Simulation summary

The reaction N-H* + InMe3 → N-InMe2* + CH4 (first ligand exchange) on Si(100)-(2×1) with each dimer carrying NH2 on one atom and H on the other, NH2 always on the same side of the row (1.18 nm² cell) was studied in transition-state theory on r2SCAN+rVV10 (remark: this method missed its lab check on barriers), where its log10 of the rate constant in s⁻¹ from the adsorbed state at 100 °C equals 1.1, its log10 of the rate constant in s⁻¹ from the adsorbed state at 200 °C equals 3.6, its log10 of the rate constant in s⁻¹ from the adsorbed state at 300 °C equals 5.2 and its log10 of the rate constant in s⁻¹ from the adsorbed state at 400 °C equals 6.3.
Within transition-state theory on ωB97M-V//r2SCAN+rVV10, the etch step (*O)2SiF2 + Cl(g) → (*O)SiClF2 + *O• (Cl• breaking the Si-O back bond, from the Si side; once the site has reacted with 1 HF) on amorphous-phase SiO2, θ(F) = 4.1 nm⁻² (at a site where one Si atom starts bonded to F at 1.56, F at 1.57, O at 1.60, O at 1.60 Å, 1.45 nm² cell) (remark: r2SCAN+rVV10 missed its lab check on barriers; one patch of a glass that a learned potential made; one site of one small amorphous model; semilocal DFT tends to lower or remove radicals' barriers; the surface is metastable, as it has a lower form) is found to have a log10 of the rate constant (s⁻¹) from the adsorbed state at 25 °C of -11.4 and a log10 of the rate constant (s⁻¹) from the adsorbed state at 250 °C of -1.4.